1. Nb2FeB2 [P4/mbm], Pt substituting for Fe, 1 in 6: PBEsol substitution energy 0.10 eV
2. Ga2SbS4 [I4/m], As substituting for Sb, 1 in 4: PET-OMat-S (machine-learned potential) substitution energy 0.52 eV
3. Ca2PtGe3 [P6/mmm], Ba_Ca (next to 8 Ge and 4 Pt), 1/8 substitution: HSE06 (remark: doubtful: it includes the strain energy of another functional's geometry) substitution energy 0.40 eV
4. SnS2, Sb_S in a sheet, 1/24 substitution: PBEsol substitution energy 2.31 eV
5. CaAu2In [Fm-3m], Ga_Au, 1/16 substitution: rMS-RPBEl (remark: doubtful: it includes the strain energy of another functional's geometry) substitution energy 0.63 eV
6. Sc2Te3 [P-1], Hf_Sc (site 2 of 5), 1/16 substitution: mBEEF (remark: doubtful: it includes the strain energy of another functional's geometry) substitution energy 1.71 eV
7. orthorhombic CuGeO3 [Pmma], Te substituting for Cu, 1 in 8: BEEF-vdW (remark: not the ground state; doubtful: it includes the strain energy of another functional's geometry) substitution energy 0.75 eV
8. ordered Ga0.8Al0.2As [I-4m2], Ge_As (site 1 of 3), 1/15 substitution: PBEsol+D3(BJ) (remark: doubtful: it includes the strain energy of another functional's geometry) substitution energy 1.47 eV
9. ordered Sn0.125Ge0.4375Si0.4375 [Pm], As_Sn (next to 3 Ge and 1 Si), 1/4 substitution: LDA (remark: doubtful: it includes the strain energy of another functional's geometry) substitution energy 0.10 eV
10. Hf4S4SeTe3 [P3m1], Br_S (site 2 of 4), 1/12 substitution: LDA (remark: doubtful: it includes the strain energy of another functional's geometry) substitution energy 0.06 eV
11. Ni2InBi [P-6m2], Sb substituting for Bi (site 1 of 2), 1 in 9: HSE06 (remark: doubtful: it includes the strain energy of another functional's geometry) substitution energy -0.69 eV
12. Hf2Ta3Nb3C8 [C2/m], Mn_Hf, 1/4 substitution: SevenNet-l3i5 (machine-learned potential) substitution energy 3.70 eV
13. BeCu2SiTe4 [I-42m], Sb_Te, 1/16 substitution: r2SCAN (remark: doubtful) substitution energy 0.74 eV
14. Cd5ZnSe6 [P1], Au substituting for Cd (site 1 of 5), 1 in 10: PBEsol substitution energy 2.00 eV
15. In3Ga5TeSe7 [P3m1], Hg substituting for Ga (site 3 of 5), 1 in 15: r²SCAN+rVV10 substitution energy 0.98 eV
16. Mg4Rh2AuCu [R-3m], Sn_Mg (14-fold site), 1/16 substitution: r²SCAN+SOC (remark: doubtful: it includes the strain energy of another functional's geometry) substitution energy -0.07 eV